triclinic Cu2Mg3O2(AsO4)2 (P-1, triclinic)
functional: r²SCAN+U
elastic shear modulus: 38.7 GPa
Young's modulus: 97.9 GPa

Ag2PdO2 (Immm)
functional: r2SCAN
formation energy per atom: -0.3 eV/atom